Calculated properties

Calculations on monoclinic ordered Hf0.5Zr0.5Ta1.5Nb0.5C3 in Cm, monoclinic with r2SCAN yield a DOS within ~0.4 eV of EF of 0.287 states/eV per atom.

With PBEsol, we obtain for GeBiSbTe4 in C2/m (-2.4% biaxial strain in the (001) plane, other dimensions held) (remark: doubtful: the average over energy may be far from the value at the Fermi level itself, and can even change the other way) a DOS within ~0.4 eV of EF of 0.437 states/eV per atom.

With LDA, we obtain for trigonal TiZrHfN3 in P3m1, trigonal (-0.8% biaxial strain parallel to (0001)) a DOS within ~0.4 eV of EF of 0.331 states/eV per atom, a ΔE vs. the undeformed cell of 2.386 meV/atom and a mean biaxial stress (tension positive) of -4.277 GPa.

With revPBE, we obtain for trigonal CoIrRu in P3m1, trigonal a DOS within ~0.4 eV of EF of 1.200 states/eV per atom and a maximum local spin moment of 1.361 Bohr magnetons.

Calculations on Sn3C2Ge in P63mc with PBE yield a DOS within ~0.4 eV of EF of 0.180 states/eV per atom.

With r2SCAN, we obtain for rhombohedral Nb2CN in R-3m, rhombohedral a DOS within ~0.4 eV of EF of 0.296 states/eV per atom.

With r2SCAN+SOC, we obtain for triclinic Ti2ZrHf3N6 in P-1, triclinic (+0.8% biaxial strain parallel to (001)) a DOS within ~0.4 eV of EF of 0.366 states/eV per atom.

Calculations on orthorhombic PdPt3Si2 in Amm2, orthorhombic with WC yield a DOS within ~0.4 eV of EF of 0.183 states/eV per atom.